Computed values

* tetragonal CdHg2MgTe4 (I-42m), lanthanum-on-mercury substitution, in the growth that favours it most: r2SCAN+rVV10 with HSE06 band edges formation energy in the +1 charge state with the Fermi level at the valence band maximum 0.78 eV, formation energy in the 0 charge state with the Fermi level at the valence band maximum 1.89 eV, formation energy in the -1 charge state with the Fermi level at the valence band maximum 3.21 eV
* V2O3(SeO3)2 (P21/c), O vacancy, site 4e at 0.06 0.54 0.84: DD-RSH-CAM (remark: further charges may be stable) (+2/0) transition level above the valence band 2.81 eV, (+2/0) transition level below the conduction band 1.85 eV
* Dy2O3 (P-3m1), Pm on Dy's site, in the growth that favours it most: r2SCAN with HSE06 band edges (remark: further charges may be stable) formation energy for E_F in the middle of the band gap 0.21 eV
* trigonal CSc2 (P-3m1), (C_Sc + Sc_C) defect complex, charge: 0: DFT-r2SCAN (remark: ends as another defect, in which an exchanged atom lies far from the site that it was given) formation energy of a close antisite pair 8.94 eV